Simulation summary

With PET-OMAD-S (machine-learned potential), we obtain for TaPt [Pmma] a shear modulus (Hill average) of 109.0 GPa, a Young's modulus (Hill average) of 285.9 GPa, a Poisson's ratio (Hill average) of 0.312, a longitudinal speed of sound in a polycrystal of 4.507 km/s, a transverse speed of sound in a polycrystal of 2.357 km/s and an elastic Debye temperature of 312.1 K.